DFT results

[r2SCAN+rVV10//rev-vdW-DF2] decomposition of surface-bound SiH3SiH2 to surface-bound SiH3 and SiH2 on silicon-terminated C54-TiSi2(111) (remark: not checked against measurements): reaction energy (each species adsorbed separately) = -0.23 eV
[DD-PBE0] nitrogen substituting for oxygen in amorphous gallium zinc oxide with Ga:Zn = 5:1, 3-fold O site, pre-defect bonds to Ga of 1.83/1.86/1.93 Å (remark: a learned potential made the glass; not checked against measurements, and a related check on crystals missed; one site in one model; includes a lasting rearrangement of the glass): reaction energy of filling the O vacancy (negative if favourable) (from ½N2, charge 0 when empty and -1 when filled, Fermi level at the conduction band minimum) = -1.72 eV, reaction energy of filling the O vacancy (negative if favourable) (from ½N2, charge +2 when empty and -1 when filled, Fermi level at the conduction band minimum) = -4.95 eV